ferroelectric LiTaO$_3$ [R3c], substitutional N impurity at the O site (NO) | r2SCAN with HSE06 band edges | emission width at 300 K (electron capture at charge 0) 0.74 eV
EuPt$_4$In [F$\bar{4}$3m], (100) surface, top layer a half-occupied layer of In, then 2 Pt | r²SCAN | work function 4.6 eV